Calculated properties

| formula | symmetry | method | net magnetization [T] | spin polarisation P(EF) [%] |
|---|---|---|---|---|
| V5Ru4Ir | P4/mmm, tetragonal | DFT (r2SCAN) | 0.16 | -4 |